First-principles data

| Formula | System | Functional | Remark | Result |
|---|---|---|---|---|
| CuAu-I Ga0.5Al0.5As | Zn_i, an ordered alloy | G0W0 from r2SCAN + r2SCAN relaxation energies | a lower state may be missing; a charge may not be stable; not converged with the cell's size; not checked against measurements | (+/0) donor level above the valence band 1.36 eV |
| lithium–chromium neutral-atom pair in isolation | lowest electronic state found | scalar-relativistic r2SCAN | - | E(next) − E(lowest) for the electron configurations found at R = 0.07 Å 0.60 eV; E(next) − E(lowest) for the electron configurations found at R = 0.2 Å 0.52 eV; E(next) − E(lowest) for the electron configurations found at R = 0.25 Å 0.21 eV; E(next) − E(lowest) for the electron configurations found at R = 0.3 Å 0.08 eV; E(next) − E(lowest) for the electron configurations found at R = 0.35 Å 0.51 eV; E(next) − E(lowest) for the electron configurations found at R = 0.9 Å 0.74 eV |
| gas-phase reaction InMe → In + Me | - | ωB97M(2)//PBE0-D3(BJ) | not checked against measurements; spin-orbit coupling is treated only roughly | bond dissociation energy at 298 K (as an enthalpy) 218.6 kJ/mol |
| amorphous InGaZnO4 (cooled at 270 K/ps) | O atom (of a hydroxyl; neighbours Ga at 1.96 Å (which has 5 O), Ga at 1.99 Å (5 O); H at 0.982 Å; 0.98 Å from the defect) at interstitial H (charge -1; as a hydroxyl; nearest metals Ga at 2.6 Å, Zn at 2.6 Å, Ga at 2.7 Å, Zn at 2.7 Å and In at 3.0 Å) | r2SCAN | such values missed their lab check; a learned potential made the glass; it may ionize in a larger cell; metals trap two of the electrons, and in HSE06 such forms are almost never as stable as charge +1; includes a lasting rearrangement of the glass; the sign means little, as η is near 1 | oxygen-17 quadrupolar coupling C_Q -4.84 MHz; asymmetry parameter of the nuclear quadrupole interaction 0.96 |